Computed values

According to GGA-PBEsol, bcc calcium metal has a ρ of 1.648 g/cm^3, a mean NN distance of 3.743 angstrom, a cell parameter a of 4.322 angstrom and a shortest interatomic distance involving Ca of 3.743 angstrom. As measured, it has a density of 1.483 g/cm³ (bcc, 773 K, X-ray) and a = 4.48 Å (β, bcc, high-temperature phase).